Crystal	Symmetry	System	Functional	m_e* [m₀]
ordered MoTe0.75S0.25Se	-	nanosheet	GLLB-SC	0.59
Sc4InN5	C2/m	-	DFT-PBE	0.41
Al6PAs5	Pm, no. 6	-	DFT-PBEsol	0.30
In4GaAlP6	Cm, no. 8	-	DFT-PBE	0.08
ordered In0.5Al0.25Ga0.25S0.75Se0.25	Pm, no. 6	-	DFT-PBE	0.38
BaSrF4	R-3m	-	revPBE	0.51
Cs5Sr2Sb3	I4/mmm, no. 139	-	DFT-PBEsol	0.21
ordered Ge0.5Sn0.5TiO4	R3m, no. 160	-	DFT-PBEsol	1.76